Simulation summary

At the SevenNet-0 (machine-learned potential) level, La2In2Ge2O in I4/mmm, #139 (using the La2Y2Ge2O cell parameters) shows a shear modulus (VRH average) of 23.30 GPa, a Young's modulus (Voigt–Reuss–Hill average) of 60.46 GPa, a C11 of 112.9 GPa, a C12 of 26.82 GPa, a C13 of 27.91 GPa and a C33 of 68.10 GPa. According to r2SCAN, SrAg2Si2 in I4/mmm, #139 (-2% (001) biaxial strain) has an electronic density of states near the Fermi level (within about 0.2 eV) of 0.271 states/eV per atom, a strain energy of 6.806 meV/atom and a half-trace of the in-plane stress tensor (compression negative) of -2.767 GPa. At the r²SCAN+D3(BJ) level, Zr2TiMoS8 in P-3m1, #164 shows a density ρ of 3.942 g/cm3, an avg. NN distance r_NN of 2.491 angstrom, an a-axis length of 3.506 angstrom, a lattice parameter c of 23.06 angstrom and an average Mo-site bond length (6 nearest neighbors) of 2.465 angstrom. According to CHGNet 0.3.0+D3(BJ) (machine-learned potential), thortveitite-type scandium pyrogermanate in C2/m, #12 (at a pressure of 12 GPa) has a cell volume per atom of 11.5 A^3/atom. At the optB88-vdW level, Nb5Mn in P4/mmm, #123 ([100] axis strained by +2%, remaining dimensions unchanged) shows a calculated energy gap of 0.00 eV. At the CHGNet 0.3.0 (machine-learned potential) level, AlAuB4 in P6/mmm, #191 (at a pressure of 3 GPa) shows a cell volume per atom of 9.7 A^3/atom. According to HSE06, SnHg4SeTe4 in Imm2, #44 has a calculated lowest direct band-gap energy E_dir of 1.135 eV and a reciprocal of the direction-averaged inverse hole effective mass of 1.481 m0. According to MACE-MPA-0 (machine-learned potential), CoPd4Ni2Au in P4mm, #99 has a C44 of 83.54 GPa, a ν (Hill average) of 0.336, an isotropic aggregate V_P of 4.614 km s⁻¹, a polycrystalline transverse sound velocity of 2.294 km s⁻¹ and a θ_D from the mean sound velocity of 316.4 K. According to MACE-MPA-0 (machine-learned potential), BaSrAu3 in Amm2, #38 has a cell volume per atom of 30.2 A^3/atom. Experiment gives Co2N (Pnnm) a density of 7.66 g/cm³ (X-ray density). At the r2SCAN level, Co2N in Pbcn shows a density ρ of 8.247 g/cm3, an avg. NN distance r_NN of 1.851 angstrom, an a-axis length of 4.209 angstrom, a cell length b of 5.322 angstrom, a lattice parameter c of 4.742 angstrom and an average Co-site bond length (3 nearest neighbors) of 1.878 angstrom. According to PBEsol, Hg3BiI3 in Pm, #6 (ε_[010] = -4.5%, uniaxial) (remark: doubtful: two programs disagree under PBEsol) has a k (589 nm) of 1.435. According to PBEsol+DMFT, Co2Ru2GeSi in P4mm, #99 has a largest lasting magnetic moment of any d shell in the paramagnetic regime of 0.473 Bohr magnetons, a max. instantaneous d moment of 1.520 Bohr magnetons and a m*/m_band of 1.537. According to PET-MAD-S 1.6 (machine-learned potential), Ag2SnSiTe4 in C2, #5 has a cell volume per atom of 33.9 A^3/atom. At the MS2 level, Ga2AlAs3 in I-4m2, #119 shows a cell volume per atom of 22.7 A^3/atom. At the r2SCAN level, Mo2TaNbAs6 in Cm, #8 (at a pressure of 3 GPa) shows an a-axis length of 13.70 angstrom, a cell length b of 3.278 angstrom, a lattice parameter c of 9.911 angstrom, a density ρ of 8.467 g/cm3, an avg. NN distance r_NN of 2.514 angstrom and a shortest Nb–X distance (X in the first shell) of 2.562 angstrom. At the r2SCAN level, Ru3AlCo3 in R3m, #160 (ε_[0001] = -2.4%, uniaxial) (remark: not the ground state) shows a magnetization M of 1.17 μ_B/atom.